Calculated properties

Calculations on the gas-phase dissociation BH(NMe2)2 → BH(NMe2) + NMe2 with PBE0-D3(BJ)//ωB97X-D3(BJ) (remark: not checked against measurements) yield a D_0 of 4.63 eV.
Calculations on the reaction Sn(SH)3(g) → Sn(SH)2(g) + SH(g) with B2GP-PLYP-D3(BJ)//ωB97X-D3(BJ) (remark: not checked against measurements) yield a D_0 of 1.19 eV.
With ωB97M-V//ωB97X-D3(BJ), we obtain for the gas-phase dissociation EtOH → C2H5 + OH (parent molecule: ethanol) (remark: not checked against measurements) a D_0 of 3.96 eV.
With CCSD(T)//ωB97X-D3(BJ), we obtain for the gas-phase dissociation MeSH → CH3 + SH (parent molecule: methanethiol) (remark: not checked against measurements) a D_0 of 3.10 eV.
Calculations on the reaction ZrOBr(g) → ZrBr(g) + O(g) with r2SCAN-D4//ωB97X-D3(BJ) (remark: not checked against measurements; a ground state's spin is unsure) yield a D_0 of 7.82 eV.
Calculations on the reaction AsOCl3(g) → AsOCl2(g) + Cl(g) with PBE0-D3(BJ)//ωB97X-D3(BJ) (remark: not checked against measurements) yield a D_0 of 2.79 eV.
Calculations on the gas-phase dissociation InMe2(GeH3) → InMe(GeH3) + CH3 with ωB97M-V//ωB97X-D3(BJ) (remark: not checked against measurements) yield a D_0 of 2.69 eV.
Calculations on the gas-phase dissociation Pd(allyl)(NH2) → Pd(NH2) + allyl with CCSD(T)//ωB97X-D3(BJ) (remark: not checked against measurements) yield a D_0 of 3.03 eV.
Calculations on the gas-phase dissociation Me-amd → CH3NCCH3 + NMe (parent molecule: the neutral radical of the N,N'-dimethylacetamidinato ligand) with PBE0-D3(BJ)//ωB97X-D3(BJ) (remark: not checked against measurements) yield a D_0 of 3.43 eV.
With r2SCAN-D4//ωB97X-D3(BJ), we obtain for the reaction TaCl(OH)(g) → Ta(OH)(g) + Cl(g) (remark: not checked against measurements; a ground state's spin is unsure) a D_0 of 5.55 eV.
Calculations on the gas-phase atomization of PdS to Pd + S with CCSD(T)//ωB97X-D3(BJ) (remark: not checked against measurements) yield a D_0 of 2.67 eV.
With CCSD(T)//ωB97X-D3(BJ), we obtain for the gas-phase dissociation InMe2(CF3) → InMe2 + CF3 (remark: not checked against measurements) a D_0 of 2.85 eV.